We ran DFT (PBEsol) on the (010) surface plane of ordered Sc2S2.5Se0.5 (space group C2/m, #12) (slab thickness = 5.5 Å) and found that its electron affinity (EA) is 4.55 eV.
We ran DFT-LDA on Co2La (space group Fd-3m, #227) and found that its electronic density of states near the Fermi level (within about 0.4 eV) is 1.509 states/eV per atom, its spin polarization ratio near the Fermi energy is -14.07 % and its largest on-site spin moment is 0.164 Bohr magnetons.